Calculated properties

Crystal & Symmetry & System & Theory & Remark & Result \\
\hline
TiTa2Mo & F-43m, No. 216 & - & EAM (force field) & - & volume 17.1 Å³/atom \\
CsScMnCl6 & P312, No. 149 & on the lattice of CsScMnBr6 & MS1 & - & magnetic moment 0.56 μB/atom \\
Mg3Al2P4 & C2/c & at 6 GPa & r2SCAN & - & electron effective mass 0.39 m_e \\
ZnLuAlSeTe3 & P1, No. 1 & - & MACE-MPA-0 (machine-learned potential) & - & bulk modulus 26 GPa \\
HfZr2GeO8 & Cmmm, No. 65 & - & r2SCAN & - & bulk modulus 225 GPa \\
HgZn3Te4 & I-42m, No. 121 & - & PBEsol & - & elastic Debye temperature 195.9 K \\
Au4Ni3 & Cm & - & v2-sregTM & - & calculated band gap 0.00 eV \\
BiSbO2Se & Cmmm & -0.75% biaxial strain in the (001) plane & HSE06 & - & calculated band gap 0.47 eV \\
Sn5Si8C & R3m, No. 160 & - & SevenNet-0 (machine-learned potential) & doubtful: it relaxed to a cell whose proportions differ from the given one's by over 8% & elastic constant C44 16.35 GPa; Poisson's ratio (Hill average) 0.365; Vickers hardness (empirical estimate) 2.530 GPa; longitudinal speed of sound in a polycrystal 4.319 km/s; transverse speed of sound in a polycrystal 1.989 km/s; elastic Debye temperature 233.7 K \\
AgAuS & C2/c, No. 15 & - & HSE06+D3 & doubtful: the cells may differ in a second way, such as a distortion that only some of them made, so their differences needn't come from the stated change & energy relative to the P21/m order 6.574 meV/atom \\
VWAl & P3m1, No. 156 & - & r2SCAN & - & formation energy -0.19 eV/atom \\
MnFeCo3PtNi2 & P2/m, No. 10 & +2.4% biaxial strain in the (001) plane & PBEsol+DMFT & - & largest lasting moment of a d shell in the paramagnet 3.347 μB; largest instantaneous moment of a d shell 3.559 μB \\
Fe5Tl & P4/mmm, No. 123 & - & PBEsol & doubtful & mean distance to the nearest neighbour 2.491 Å; lattice constant a 2.932 Å \\
CoPd2PtTe6 & R-3, No. 148 & - & r2SCAN & - & density 8.803 g/cm³; mean distance to the nearest neighbour 2.619 Å; lattice constant a 6.947 Å; lattice constant c 16.69 Å; mean distance from the Te site to its 4 nearest neighbours 2.716 Å \\
BaCdH4F8 & F222 & - & HSE06 & - & density 3.810 g/cm³; mean distance to the nearest neighbour 1.331 Å; lattice constant a 5.597 Å; lattice constant b 10.73 Å; lattice constant c 11.78 Å; mean distance from the Ba site to its 8 nearest neighbours 2.673 Å \\
K2CdZnF6 & Fm-3m, No. 225 & - & HSE06 & - & formation energy -2.63 eV/atom \\
CsNa2Bi & Fm-3m & - & HSE06 & - & electron effective mass 0.05 m_e \\
In5PAs3Sb & Imm2 & - & r2SCAN & - & shear modulus (Hill average) 27.73 GPa; Young's modulus (Hill average) 71.38 GPa; Poisson's ratio (Hill average) 0.287; Vickers hardness (empirical estimate) 4.188 GPa; longitudinal speed of sound in a polycrystal 4.140 km/s; transverse speed of sound in a polycrystal 2.263 km/s \\
MgCdHg2Se4 & I-42m, No. 121 & - & SevenNet-0 (machine-learned potential) & - & lowest optical phonon at the zone centre (negative if imaginary) 16.92 cm⁻¹ \\
C17H13F3O5S & P-1, No. 2 & - & DD-r²SCANH & - & calculated smallest direct gap 3.785 eV \\
SrCu2Se4 & I41/a, No. 88 & +2.4% biaxial strain in the (001) plane & PET-OMat-S (machine-learned potential) & - & energy relative to the unstrained cell 7.667 meV/atom; mean in-plane stress, positive in tension 1.981 GPa \\
K4Cu2AsSb & Amm2, No. 38 & -3% uniaxial strain along [100] & PBEsol & - & electron effective mass 0.36 m_e \\
LaLuNi4Ga2 & P-6m2 & - & HSE06 & - & formation energy -0.56 eV/atom \\
CrPd9Au2 & I4/mmm & I4/mmm order with 67% unlike pairs & r2SCAN & - & volume 15.2 Å³/atom \\